Computed values

- Rh: DFT-PBEsol N(E) within ~0.4 eV of E$_{F}$ 1.372 states/eV per atom
- hexagonal ScIr$_{6}$Si$_{4}$ (P$\bar{6}$m2): LAK N(E) within ~0.4 eV of E$_{F}$ 0.302 states/eV per atom
- hexagonal Ca$_{5}$As$_{3}$ (P6$_{3}$/mcm), Si substitutional on As (Si$_{As}$), doped with 16.7% silicon: DFT-r2SCAN N(E) within ~0.4 eV of E$_{F}$ 0.226 states/eV per atom
- TaNb3P4 (Cm), Zr substituting for Ta (site 2 of 2), 1 in 4: DFT-HSE06 (remark: doubtful: the average over energy may be far from the value at the Fermi level itself, and can even change the other way) N(E) within ~0.4 eV of E$_{F}$ 0.208 states/eV per atom
- Mn2FeAs (F-43m), neutral Mn vacancy (next to 4 As and 4 Mn), 32-atom cell: optB88-vdW (remark: doubtful) N(E) within ~0.4 eV of E$_{F}$ 0.713 states/eV per atom, spin polarization P close to the Fermi level 72.63 %, total magnetic moment per cell 22.98 μB, largest atomic spin magnetic moment 2.837 μB
- monoclinic TaNiAl$_{6}$ (C2): DFT-PBEsol N(E) within ~0.4 eV of E$_{F}$ 0.343 states/eV per atom
- Mg5CuNi2O8 (P4/mmm), neutral O vacancy (next to 2 Cu and 4 Mg), 32-atom cell: DFT-PBEsol N(E) within ~0.4 eV of E$_{F}$ 0.218 states/eV per atom, spin polarization P close to the Fermi level -17.39 %, total magnetic moment per cell 3.829 μB, largest atomic spin magnetic moment 1.316 μB
- tetragonal WFeIr$_{6}$ (P4/mmm): HSEsol N(E) within ~0.4 eV of E$_{F}$ 0.421 states/eV per atom, largest atomic spin magnetic moment 3.716 μB
- tetragonal Hf$_{2}$Co$_{6}$B (P4/mmm), neutral B vacancy (V$_{B}$), calculated in a cell of 36 atoms: DFT-r2SCAN N(E) within ~0.4 eV of E$_{F}$ 0.525 states/eV per atom, spin polarization P close to the Fermi level -75.58 %, total magnetic moment per cell 14.51 μB, largest atomic spin magnetic moment 1.595 μB
- orthorhombic WIr$_{2}$Rh (Amm2), neutral antisite W on the Rh sublattice (W$_{Rh}$), calculated in a cell of 32 atoms: DFT-r2SCAN N(E) within ~0.4 eV of E$_{F}$ 0.556 states/eV per atom
- InGaS2 (I4/mcm), Hg substituting for Ga, 1 in 8: AM05 N(E) within ~0.4 eV of E$_{F}$ 0.204 states/eV per atom
- tetragonal NiAl (I4$_{1}$/amd), Au substitutional on Ni (Au$_{Ni}$), on 1 of 18 sublattice sites: DFT-r2SCAN N(E) within ~0.4 eV of E$_{F}$ 0.246 states/eV per atom
- tetragonal Ba$_{2}$MgGa$_{3}$Al$_{4}$ (P$\bar{4}$m2), neutral Al vacancy (V$_{Al}$) (site 2 of 3), calculated in a cell of 30 atoms: DFT-r2SCAN N(E) within ~0.4 eV of E$_{F}$ 0.283 states/eV per atom
- Zr4PtAg (P4/mmm): DFT-r2SCAN N(E) within ~0.4 eV of E$_{F}$ 0.585 states/eV per atom
- Mn2Fe4CoNi5 (Pmm2): DFT-HSE06 N(E) within ~0.4 eV of E$_{F}$ 0.378 states/eV per atom, spin polarization P close to the Fermi level -43.59 %, largest atomic spin magnetic moment 3.753 μB
- rhombohedral Hf$_{3}$NbN$_{4}$ (R$\bar{3}$m): DFT (LDA) (remark: doubtful) N(E) within ~0.4 eV of E$_{F}$ 0.338 states/eV per atom
- Ti2Al2Hf2C5 (R-3m), B substituting for C (5-fold site), 1 in 15: GAM N(E) within ~0.4 eV of E$_{F}$ 0.190 states/eV per atom
- cubic Zr$_{6}$BiSb (Pm$\bar{3}$), Sn substitutional on Sb (Sn$_{Sb}$), on 1 of 8 sublattice sites: DFT-HSE06 (remark: doubtful: the cells may differ in a second way, such as a distortion that only some of them made, so their differences needn't come from the stated change) N(E) within ~0.4 eV of E$_{F}$ 0.950 states/eV per atom
- cubic Sr$_{6}$NbO$_{8}$ (Fm$\bar{3}$m): HISS N(E) within ~0.4 eV of E$_{F}$ 0.414 states/eV per atom
- orthorhombic La$_{2}$PdSi$_{3}$ (Fmmm), neutral antisite Si on the Pd sublattice (Si$_{Pd}$), calculated in a cell of 24 atoms: DFT-r2SCAN N(E) within ~0.4 eV of E$_{F}$ 0.369 states/eV per atom
- tetragonal LaNi$_{4}$Zn$_{2}$ (I4/mmm): DFT-HSE06 N(E) within ~0.4 eV of E$_{F}$ 0.421 states/eV per atom
- tetragonal HfTiTaPd (P4mm), Zr substitutional on Ti (Zr$_{Ti}$), on 1 of 8 sublattice sites: DFT-HSE06 N(E) within ~0.4 eV of E$_{F}$ 0.696 states/eV per atom
- hexagonal Mg$_{5}$Ni (P$\bar{6}$2m): DFT-r2SCAN N(E) within ~0.4 eV of E$_{F}$ 0.423 states/eV per atom
- tetragonal Sr$_{4}$IrPt$_{3}$Si$_{4}$ (I$\bar{4}$2m): DFT-PBEsol N(E) within ~0.4 eV of E$_{F}$ 0.499 states/eV per atom